Within HISS, a neutral vacant aluminum site in AlSc3Y2N6 in #5 (48-atom supercell) (remark: doubtful: the moment doesn't fit the electron count, so bands are partly filled on this k-mesh) is found to have a calculated largest energy gap near the Fermi level of 0.874 eV, a calculated electronic gap between occupied and empty levels of 0.000 eV, a total spin magnetic moment of the cell of 2 μ_B and a largest local magnetic moment (spin contribution) of 0.703 μ_B. Within r2SCAN+D3(BJ), tantalum on the copper site in chalcopyrite InCuS2 (1-in-8 replacement) (remark: doubtful: the moment doesn't fit the electron count, so bands are partly filled on this k-mesh) is found to have a total spin magnetic moment of the cell of 1.037 μ_B and a largest local magnetic moment (spin contribution) of 0.593 μ_B. Al6Cu2AgPt in #8 was studied in GGA-PBEsol, where its unit cell dimension a equals 7.279 Å, its cell length b equals 4.222 Å, its unit-cell parameter c equals 10.18 Å, its theoretical density equals 6.284 g cm⁻³, its mean nearest-neighbour (NN) spacing equals 2.476 Å and its average distance from Ag to its 11 nearest neighbors equals 2.749 Å. Within PBEsol+DMFT, the (001) surface of IrCo8 in I4/mmm (3.5 Å film) is found to have a calculated energy band gap of 0.00 eV. Experiment gives undoped AlLaO3 (amorphous) a band gap of 5.6 eV. Within HSE, germanium on the aluminum site in AlLaO3 in #74 (doped with 12.5% germanium) is found to have a calculated largest energy gap near the Fermi level of 4.861 eV and a calculated electronic gap between occupied and empty levels of 0.000 eV. Within PET-OMat-S (machine-learned potential), Hf7C2N5 in #139 is found to have an arithmetic mean of the Voigt and Reuss shear moduli of 157.4 GPa, a Hill-averaged Young's modulus of 390.7 GPa, an elastic stiffness c11 of 454.3 GPa, an elastic stiffness c12 of 188.1 GPa, an elastic stiffness c13 of 116.6 GPa and an elastic stiffness c33 of 508.2 GPa. Cr3GeC in #63 was studied in LDA, where its average DOS within approximately ±0.4 eV of the Fermi level equals 1.027 states/eV per atom, its spin polarization near the Fermi level equals 4.83 % and its largest local magnetic moment (spin contribution) equals 0.834 μ_B. Tl2Li4ICl5 in #121 was studied in r²SCAN, where its B0 equals 23 GPa. In2LiSe3I in #1 was studied in r²SCAN, where its calculated energy band gap equals 1.69 eV. Within TASK, AuPd3Fe2(110) surface in #123 (film thickness 7.7 Å) is found to have a work function Φ of 4.31 eV. Within MVS, a neutral Ti vacancy in TiAl3 in P63/mmc (48-atom cell) is found to have an average DOS within approximately ±0.4 eV of the Fermi level of 0.438 states/eV per atom. Bismuth on the tin site in SnIn2CdAs4 in #121 (1-in-4 replacement) was studied in GGA-PBEsol, where its calculated electronic gap between occupied and empty levels equals 0.000 eV. AuTiHfN(001) surface in #63 (film thickness 8.6 Å) was studied in r²SCAN, where its average DOS within approximately ±0.2 eV of the Fermi level equals 0.498 states/eV per atom. Within TPSS, Zr2HfBa3P6 in #12 is found to have an average DOS within approximately ±0.4 eV of the Fermi level of 0.207 states/eV per atom. Tin on the zirconium site in Zr3O in #167 (1-in-24 replacement) was studied in r²SCAN, where its average DOS within approximately ±0.4 eV of the Fermi level equals 0.567 states/eV per atom. A (110) film of InCuTiMg (≈11 Å thick, In → Ga substitution at the outermost In sites) was studied in HSEsol, where its average DOS within approximately ±0.2 eV of the Fermi level equals 0.365 states/eV per atom, its spin polarization near the Fermi level equals 8.46 % and its largest local magnetic moment (spin contribution) equals 1.048 μ_B.